{"compound": "gaseous W(CO)2(NO)", "system": "name: dicarbonyl(nitrosyl)tungsten", "method": "B2GP-PLYP-D3(BJ)//ωB97X-D3(BJ)", "remark": "not checked against measurements; spin-contaminated", "IE_v [eV]": 6.96, "adiabatic ionization energy [eV]": 6.65, "vertical electron affinity [eV]": 1.62}
{"compound": "gaseous ZnMeI", "system": "name: iodo(methyl)zinc", "method": "ωB97M-V//ωB97X-D3(BJ)", "IE_v [eV]": 9.42}
{"compound": "gaseous InH2(NiPr2)", "system": "name: (diisopropylamido)dihydridoindium", "method": "r2SCAN-D4//ωB97X-D3(BJ)", "remark": "not checked against measurements", "IE_v [eV]": 7.35, "adiabatic ionization energy [eV]": 6.76, "adiabatic electron affinity (AEA) [eV]": 0.57, "negative-ion vertical detachment energy [eV]": 1.20}
{"compound": "gaseous (CH2SiH2)2", "system": "name: 1,3-disilacyclobutane", "method": "B2GP-PLYP-D3(BJ)//ωB97X-D3(BJ)", "IE_v [eV]": 9.77, "adiabatic ionization energy [eV]": 9.11}